Computed values

1. Cu3PSb (P-6m2, no. 187), lattice parameters set to Cu3PAs values: rev-vdW-DF2 computed energy band gap 0.00 eV
2. GeBiScTe4, 2D sheet: PBEsol computed energy band gap 0.90 eV
3. As2Se3, sheet, +0.8% biaxial strain in its plane: HSE06@PBE computed energy band gap 2.19 eV
4. TlGaSb2 (P4/mmm, no. 123): r²SCAN+rVV10 computed energy band gap 0.00 eV